Calculated properties

At the PBEsol level, Hf2TiSi3O12 in P2 (remark: doubtful: the cell and its end members may not have kept one structure) shows an energy of mixing from TiSiO4 and HfSiO4 in the P2 structure of -11.72 meV/atom. At the PBEsol level, HfTi2Si3O12 in P1 shows an energy of mixing from TiSiO4 and HfSiO4 in the P2 structure of 1.287 meV/atom.